HSE06-D3(BJ)//r2SCAN+rVV10 run on a-HfO2 with a surface OH coverage of 6.7 per nm², reaction [C4H4N]* + HfCl4 → Cl* + [C4H4N]HfCl3 at a full inhibitor layer of pyrrole (bound by pyrrole + OH* → C4H4N* + H2O; 3.3 per nm²), 1.19 nm² cell (remark: not checked against measurements; in the adsorbed product the ligand only bridges to the surface; one patch of a glass that a learned potential made; other bonds change too) finished: reaction energy with the products still adsorbed, referenced to the separated reactants = -1.13 eV
ωB97M-V//PBE0-D3(BJ) run on gas-phase reaction [Ti(OEt)4]2 → 2 Ti(OEt)4 (remark: not checked against measurements) finished: enthalpy change of dissociation at 298 K = 121.8 kJ mol⁻¹, free energy change ΔG for the reaction at 298 K, 1 bar = 42 kJ mol⁻¹, free energy change ΔG for the reaction at 500 K, 1 bar = -9 kJ mol⁻¹, free energy change ΔG for the reaction at 700 K, 1 bar = -56 kJ mol⁻¹
HSE06 run on monoclinic (P21/c) ZrO2 with Ti on 9.38% of the cation sites, stress-free, one quasi-random Zr29Ti3O64 cell (remark: not checked against measurements) finished: one third of the trace of the optical dielectric tensor = 4.62
r2SCAN-D4//ωB97X-D3(BJ) run on fragmentation of a free BiBr molecule into Bi⁺ + Br⁻ by inelastic electron scattering (remark: not checked against measurements; an atom's spin-orbit lowering may be too small) finished: thermodynamic threshold (T = 0 K) = 6.90 eV
r²SCAN run on 4H-SiC, F–Ga defect pair (F_C–Ga_Si), 4H polytype, charge 0, Cs symmetry, local vibrational mode: the only one, mainly a stretch of Si-F, in a phonon gap finished: mode kinetic energy fraction on the defect F = 0.43, fractional contribution to the mode kinetic energy from a Si neighbour 1.65 Å away from the F of the defect = 0.31, tilt of the defect F atom's oscillation direction away from the c-axis = 13 °
rev-vdW-DF2 run on elementary step SiHBr2* + * → SiBr2* + H* on tetragonal MoSi2(112) with Si termination finished: length of the breaking Si-H bond in the transition state = 1.64 Å, absolute value of the transition-state imaginary frequency, frozen slab = 35 1/cm, net QTAIM charge on the adsorbate in the transition state = -0.35 e, ZPVE correction to the forward barrier height = -0.06 eV
HISS run on O vacancy near the amorphous HfO2/amorphous InGaZn4O7 interface, 1.8 Å into the amorphous InGaZn4O7 from interface 1, total charge +1, reaction: H in the O vacancy → the vacancy + H on a nearby anion (remark: one path at one site in one model; the products have a lower arrangement; not checked against measurements) finished: reaction energy ΔEr (EFS − EIS) = 0.48 eV
r2SCAN+rVV10 run on N2O adsorbed on β-Si3N4(0001) carrying 6.0 F atoms and 6.0 NH groups per square nanometre, coverage 0.67 per nm², intact (remark: not checked against measurements) finished: adsorption energy (negative if bound) = -0.26 eV
r2SCAN-D4/SMD//B3LYP-D4 run on hydrolytic cleavage of the Si-C bond in aqueous Si(CH3)3-CH3 (a cluster representing a low-k OSG dielectric), 3 further explicit waters, in pure water, dissociative path (remark: this method missed its lab check; the change with temperature is unreliable) finished: log10 of the Eyring rate constant per bond (s⁻¹) in pure water at 80 °C = -18.2, log10 of the Eyring rate constant per bond (s⁻¹) in pure water at 160 °C = -13.6
HSE06 run on α-quartz SiO2 (P3221, No. 154), Al–F defect pair (Al_Si–F_i), charge -1, spin 1/2, about C1 symmetry, nucleus: Al with 4 O at 1.70 to 1.83 Å, part of the defect, 1.83 Å from the atom with the most spin (remark: the isotropic part lacks core polarization) finished: isotropic hyperfine parameter a for ²⁷Al = -9.01 MHz, ²⁷Al anisotropic hyperfine constant b (A∥ = a + 2b) = 1.77 MHz
r2SCAN-D4//ωB97X-D3(BJ) run on F⁻ formation from gaseous AlFBr2 by electron-induced ion-pair dissociation, leaving AlBr2⁺ (remark: not checked against measurements) finished: thermodynamic threshold (T = 0 K) = 10.78 eV
r²SCAN run on amorphous InGaZnO4 quenched at 270 K/ps, In atom (bonded to 5 O; 3.67 Å from the defect) at interstitial H (charge -1; as H on metal; nearest metals Zn at 1.7 Å, In at 1.8 Å, Zn at 2.9 Å, Ga at 3.2 Å and In at 3.4 Å) (remark: not checked against measurements; a learned potential made the glass; usually not the lowest form at this charge; includes a lasting rearrangement of the glass; without the cell's charged background, about 0.2 eV higher per unit of positive charge; with the core hole its sign may differ) finished: ΔEB(In 1s, initial state) with respect to the pristine-film In average = -0.12 eV, initial-state indium 1s core-electron binding energy minus that of the same atom without the defect = -0.31 eV
ωB97X-D3(BJ) run on gaseous TiH2Cl⁻, triplet, anion of: chlorodihydridotitanium finished: Ti Hirshfeld charge = -0.03 e, Hirshfeld net atomic charge on each hydrogen = -0.28 e, Cl Hirshfeld charge = -0.41 e, Hirshfeld Nα − Nβ for the Ti atom = 1.94, Hirshfeld spin on each H = 0.02, Hirshfeld Nα − Nβ for the Cl atom = 0.03
r²SCAN run on In-Ga-Zn oxide (amorphous, 1:2:1 metal atomic ratio), O atom (bonded to 1 In, 1 Ga and 1 Zn; 3.19 Å from the defect) at an O vacancy holding one H (charge -1; as H on metal; the missing O was bonded to 2 In and 1 Ga; nearest metals Ga at 1.6 Å, In at 1.9 Å, In at 2.3 Å, In at 3.2 Å and Zn at 3.3 Å) (remark: not checked against measurements; a learned potential made the glass; metals trap two of the electrons, and in HSE06 such forms are almost never as stable as charge +1; without the cell's charged background, about 0.2 eV higher per unit of positive charge; with the core hole its sign may differ) finished: ΔEB(O 1s, initial state) with respect to the pristine-film O average = -0.63 eV, initial-state oxygen 1s core-electron binding energy minus that of the same atom without the defect = -0.19 eV
r2SCAN+rVV10 run on (001)-(2×1) surface of Si0.5Ge0.5 strained to silicon (−2.0%), hydrogen-terminated away from the reaction site, reaction Si2H6(g) → SiH3* + SiH3* (dissociative adsorption) at the two atoms of one dimer (bare Si and bare Si), 2.36 nm² cell (remark: one random arrangement of the alloy) finished: zero-point vibrational energy (ZPVE) correction to the barrier height, measured from the adsorbed state = -0.04 eV, ΔE_ZPE of the TS with respect to the separated reactants = -0.01 eV, zero-point correction to E_ads before reaction = 0.03 eV, ZPE(product) − ZPE(separated reactants) = 0.04 eV
r2SCAN ΔSCF on r2SCAN+rVV10 geometries run on hydroxylated α-Al2O3(0001) termination with 15.3 μ-OH/nm², Hf atom (in HfI3; bonded to 3 I, and to 3 O of the surface) of the adsorbed product of the step O-H* + HfI4 → O-HfI3* + HI, coverage 0.73 per nm² (remark: its lab check passed, but had no case like this; its calibration, in a metal, may not carry over; the product may have lower forms; less sure for a transition metal in a compound) finished: BE(Hf 4f7/2) relative to E_vac of the surface prior to adsorption (single-line experimental calibration) = 20.85 eV
r²SCAN run on substitutional Cl on the Al site at the Σ7(321)[-111] symmetric tilt grain boundary in CsCl-type RuAl, 1.0 solute atoms per nm² finished: minimum Cl–Ru separation = 2.31 Å, minimum Cl–Al separation = 2.74 Å, QTAIM (Bader) atomic charge of the Cl solute = -0.61 e, segregation-induced normal expansion of the grain boundary, relative to the undecorated boundary = 0.03 Å
r²SCAN run on In-Ga-Zn oxide (amorphous, 2:1:2 metal atomic ratio), In atom (bonded to 6 O; 3.59 Å from the defect) at an O vacancy holding two H (charge +2; as one H on metal and a hydroxyl; the missing O was bonded to 1 In, 1 Ga and 2 Zn; nearest metals Zn at 1.8 Å, Zn at 2.0 Å, Ga at 2.2 Å, In at 2.9 Å and Zn at 3.3 Å) (remark: not checked against measurements; a learned potential made the glass; without the cell's charged background, about 0.2 eV higher per unit of positive charge; with the core hole its sign may differ) finished: ΔEB(In 1s, initial state) with respect to the pristine-film In average = 0.07 eV, initial-state indium 1s core-electron binding energy minus that of the same atom without the defect = 0.10 eV
r2SCAN on r2SCAN+rVV10 geometries run on bare Cu(111), surface Cu atom (bonded to 9 Cu, and to Fe of the adsorbate; 0.1 Å above the adsorbate-free surface's top heavy atom) beside reacted Fe(CO)5 (split into C4FeO4 (on Cu) and CO (on Cu)), coverage 1.14 per nm² (remark: other products may be lower) finished: initial-state Bader charge of Cu (no core hole) = 0.03 e, Bader charge on core-ionised Cu, counting the hole's positive charge = 0.53 e
B2GP-PLYP-D3(BJ)//ωB97X-D3(BJ) run on gaseous RuCpH⁻, doublet, anion of: (cyclopentadienyl)hydridoruthenium (remark: a ground state's spin is unsure; spin-contaminated) finished: quartet-state electronic energy with respect to the doublet state = 0.14 eV
DD-RSH-CAM run on bromellite (BeO), C substituting for O finished: FWHM at 300 K of the luminescence from electron capture by a centre of charge 0 = 0.99 eV
LC-ωPBE-D3(BJ)/SMD//B3LYP-D4 run on cleavage of the Sc–N bond by aqueous HF2⁻ in the Sc(OH)2(H2O)-NHSc(OH)2(H2O) cluster model of ScN, 3 further explicit waters, etchant at 1 mol/L, a path on which the metal first binds the new group (remark: this method missed its lab check; the change with temperature is unreliable; the metal has fewer neighbors than in many solids, so may react far more easily than its film; the metal may hold too few waters; ωB97M-V's barriers on metals are below measured ones; forms with a further bridge, which can be much lower, were left out) finished: log10 of the per-bond transition state theory rate in s⁻¹ at 80 °C in 1 M etchant = 5.4
r²SCAN run on Al4Ca (I4/mmm), Ca on Al's site paired with one Al vacancy (remark: not checked against measurements) finished: pressure derivative of the migration enthalpy, ∂Hm/∂p, for jumps within the basal plane = 13.8 Å3, in-plane attempt frequency ν* (Vineyard), basal plane = 0.79 THz, modulus of the saddle-point imaginary phonon frequency for migration perpendicular to the c axis = 1.9 THz
optB88-vdW//rev-vdW-DF2 run on reaction Al(acac)(CH3)* → Al(acac)* + CH3* on Co(0001), acac: acetylacetonate (remark: the same calculation in rev-vdW-DF2 missed its lab check) finished: forward activation barrier from the adsorbed reactant = 1.01 eV